DFT results

r²SCAN run on amorphous InGaZnO4, O atom (bonded to 3 Ga; 2.60 Å from the defect) at interstitial H (charge -1; as H on metal; nearest metals Ga at 1.7 Å, Zn at 1.8 Å, Ga at 2.9 Å, Zn at 2.9 Å and Ga at 3.2 Å) (remark: not checked against measurements; a learned potential made the glass; usually not the lowest form at this charge; without the cell's charged background, about 0.2 eV higher per unit of positive charge; with the core hole its sign may differ) finished: initial-state ΔBE(O 1s) vs. the O mean in the defect-free film = 0.47 eV, initial-state ΔBE(O 1s) vs. the same atom without the defect = -0.03 eV